Simulation summary

Ti(OiPr)4 adsorbed on bare Ir(111), coverage 0.63 per nm², intact; rev-vdW-DF2; shortest bond length between an O atom of the adsorbate and an Ir atom of the surface: 2.21 Å
adsorbed H2O on clean IrO2(110), coverage 0.83 per nm², intact; r²SCAN+rVV10 (remark: the thin slab distorts); shortest bond length between an O atom of the adsorbate and an Ir atom of the surface: 2.09 Å; shortest H···O hydrogen-bond distance in O-H···O, adsorbate as donor: 1.54 Å; largest change in O–H bond distance upon adsorption: 0.084 Å